compound, system, theory, remark, quadrupole coupling C_Q of ²H [MHz], field-gradient asymmetry η
non-crystalline InGaZnO4 formed by cooling at 3 kelvin per picosecond, "H atom (of a hydroxyl; nearest O at 0.975 and 2.13 Å; its O has Zn at 2.07 Å (which has 4 O), In at 2.22 Å (6 O), In at 2.29 Å (6 O)) at interstitial H (charge -1; as a hydroxyl; nearest metals Zn at 2.3 Å, Zn at 2.5 Å, In at 2.6 Å, In at 2.6 Å and Ga at 3.0 Å)", LAK on r2SCAN geometries, "such values missed their lab check, which had only other elements; a learned potential made the glass; it may ionize in a larger cell; metals trap two of the electrons, and in HSE06 such forms are almost never as stable as charge +1", 0.274, 0.01